{"compound": "Co solute diffusion along the fcc-Cu Σ7 (321)/[-111] symmetric tilt GB", "method": "PBEsol", "remark": "the same calculation in r2SCAN missed its lab check", "substitutional cobalt energy relative to the most stable cobalt state there [eV]": 0.00, "energy of the Co–vacancy complex on Cu sites above the most stable Co configuration there [eV]": 0.38, "energy penalty for Co as an interstitial or interstitialcy relative to its most stable state there [eV]": 0.52}
{"compound": "interfacial diffusion of Co at the Cu(111)/TaN(0001) coincidence interface with N-terminated WC-type TaN", "system": "lattices matched 4:3 by surface cells, in-plane rotation 30°, TaN lattice strained to fit by -0.6% and -0.6%", "method": "PBEsol", "remark": "the same calculation in r2SCAN missed its lab check; an idealized interface", "substitutional cobalt energy relative to the most stable cobalt state there [eV]": 0.00, "energy of the Co–vacancy complex on Cu sites above the most stable Co configuration there [eV]": 0.53}